Simulation summary

r2SCAN+U run on Co2F5 in C2/c finished: maximum magnetic moment on an individual atom = 3.10 μB, magnetic polarization J = 0.00 T, magnetic energy difference ΔE = E_other − EFM (lowest-energy other order) = -66.9 meV per magnetic atom
PBEsol run on ThNiCu in Pnma finished: volume = 17.4 Å³ per atom
r²SCAN run on AlN in Fm-3m finished: rigidity modulus = 240 GPa, elastic modulus (E) = 558 GPa [expt.: AlN (P63mc): shear modulus = 130 GPa, Young's modulus = 308 GPa (298 K)]
r²SCAN run on In2Zr6C3S6 in R-3 finished: density ρ = 5.11 g/cm³, decomposition energy ΔEd (compound minus competing phases) = 65 meV per atom, cohesion energy = 5.97 eV/atom, electronic DOS g(EF) = 0.18 per eV per atom
HSE06 run on Cu2ZnHfS4 in I-42m finished: theoretical direct gap Eg^dir = 2.39 eV, density ρ = 5.12 g/cm³, decomposition energy ΔEd (compound minus competing phases) = 80 meV per atom
r2SCAN+rVV10 run on HgVO3 in P-1, (01-1) surface finished: ionization potential (IP) = 7.81 eV
r²SCAN run on LuNi5 in P6/mmm finished: ΔEf = -0.30 eV/atom
r²SCAN run on Ba2CeCu4O8 in Cmmm finished: rigidity modulus = 52 GPa, elastic modulus (E) = 136 GPa